Simulation summary

Q: What does dielectric-dependent r2SCAN hybrid on r2SCAN geometries give for Mn on Si's site at the perfect 60° dislocation in Si (Fd-3m) (Burgers vector 1/2⟨110⟩, line along ⟨110⟩, glide plane (111), core structure: glide set, with a 5/7 ring and its core atoms paired along the line, one defect per 15.4 Å of line) (remark: the same calculation in r2SCAN missed its lab check)?
A: The Eb to the dislocation (q = 0, Eb > 0 attractive) is 1.42 eV.